First-principles data

DFT (PBE) predicts that a (100)-oriented CuZnAl$_{4}$ surface [I422] (9.3 Å film) has a vacuum work function of 4.1 eV.
DFT (PBEsol) predicts that CsLi$_{2}$Cl$_{3}$ [Cmcm] has a formation enthalpy of -1.9 eV per atom.
DFT-LDA gives In$_{2}$Ga$_{2}$As$_{3}$Sb [Amm2] a formation enthalpy of -0.2 eV per atom.
PBE+D3(BJ) predicts that an ultrathin sheet of Janus SnSSe (4 layers) (remark: doubtful) has a CBM depth below vacuum of 5.0 eV.